DFT results

r²SCAN run on Co₂Pt₄Ni₃(001) surface [C2/m], 12.8 Å thick film finished: net magnetization = 0.91 Bohr magnetons per atom
WC run on MnFe₃Ni [I4mm] finished: net magnetization = 1.74 Bohr magnetons per atom
BEEF-vdW run on CoPt₂Ni₄ [R3m] finished: net magnetization = 0.69 Bohr magnetons per atom
DFT-LDA run on CsCl-type ScCo(110) surface, 8.7 Å thick film (remark: doubtful) finished: net magnetization = 0.07 Bohr magnetons per atom
r²SCAN run on CoNi2Zn [R-3m], (10-10) surface, 4.3 Å film finished: net magnetization = 0.79 Bohr magnetons per atom
HSE run on monoclinic wolframite-type CuWO4 [P2/c], (001) surface, 7.5 Å film (remark: not the ground state) finished: net magnetization = 0.17 Bohr magnetons per atom
GGA-PBEsol run on RhNi₃ [Pm3̄m] finished: net magnetization = 0.64 Bohr magnetons per atom
HSE run on Mn₃Ga(101̄0) surface [P6₃/mmc], 8.8 Å thick film (remark: not the ground state; doubtful: the cells may be in different spin or electronic states, so their differences needn't come from the stated change) finished: net magnetization = 2.69 Bohr magnetons per atom
r²SCAN run on Pu2O3 [P-3m1], (0001) surface, 11.7 Å film finished: net magnetization = 2.00 Bohr magnetons per atom
GGA-PBEsol run on K₂NiO₂(110) surface [I4/mmm], 11.1 Å thick film finished: net magnetization = 0.40 Bohr magnetons per atom
SOGGA run on MgCd₂CuO₄ [Cmmm] finished: net magnetization = 0.12 Bohr magnetons per atom
r²SCAN run on CoNi₃Cu₂, (0001)-oriented slab, thickness ~12 Å, Pd replacing the outermost Ni atoms finished: net magnetization = 0.49 Bohr magnetons per atom
HISS run on EuHg [Pm3̄m] finished: net magnetization = 3.56 Bohr magnetons per atom
LMBJ run on Rb₂CdNiF₆ [Fm3̄m] (remark: not the ground state) finished: net magnetization = 0.20 Bohr magnetons per atom
GGA-PBEsol run on A15 elemental iron(001) surface, 7.2 Å thick film finished: net magnetization = 2.37 Bohr magnetons per atom
WC run on MgSc₂Co(110) surface [P4/mmm], 6.6 Å thick film finished: net magnetization = 0.00 Bohr magnetons per atom
TM run on PrMnGe [P4/nmm] finished: net magnetization = 1.48 Bohr magnetons per atom
HSE run on K₂IrO₄ [C2/m] finished: net magnetization = 0.14 Bohr magnetons per atom
GGA-PBEsol run on MnO₂ (manganese(IV) oxide) [Fd3̄m] (remark: not the ground state) finished: net magnetization = 1.00 Bohr magnetons per atom
DFT-LDA run on Ca₂FeO₃Br [P4/nmm], 2D form, 1 monolayer (remark: not the ground state) finished: net magnetization = 0.62 Bohr magnetons per atom
r2SCAN+rVV10 run on Rh₃Co₄ [R3̄m] finished: net magnetization = 1.41 Bohr magnetons per atom
DFT-LDA run on 1T-vanadium(IV) selenide finished: net magnetization = 0.19 Bohr magnetons per atom
GGA-PBEsol run on CaMn₂C₂ [Fddd] finished: net magnetization = 0.31 Bohr magnetons per atom
vdW-DF2 run on Co₂NiCu₂ [R3̄m] finished: net magnetization = 0.77 Bohr magnetons per atom
HSEsol run on Fe₂Pt₃(100) surface [Fdd2], 6.9 Å thick film finished: net magnetization = 1.59 Bohr magnetons per atom
HISS run on Rh₂Ni₃, (0001)-oriented slab, slab thickness ca. 10 Å, Miller indices {111} in the underlying cubic lattice, Co substitution at the outermost Ni positions finished: net magnetization = 1.39 Bohr magnetons per atom
r²SCAN run on FePd₄Co₄ [C2/m] finished: net magnetization = 1.37 Bohr magnetons per atom
DFT-LDA run on Rh₃Ni₄ [I4/mmm] finished: net magnetization = 0.45 Bohr magnetons per atom
r²SCAN run on Cs₂OsCl₅Br(100) surface [I4mm], 14.6 Å thick film finished: net magnetization = 0.22 Bohr magnetons per atom
HSE run on Nb₄CrN₅ [I4/m] finished: net magnetization = 0.27 Bohr magnetons per atom
r²SCAN run on Cr₂CoB₂(101) surface [P4/mbm], 7.8 Å thick film finished: net magnetization = 1.00 Bohr magnetons per atom
r²SCAN run on Fe₃Co₂Ni₃(110) surface [P4mm], 8.6 Å thick film finished: net magnetization = 1.87 Bohr magnetons per atom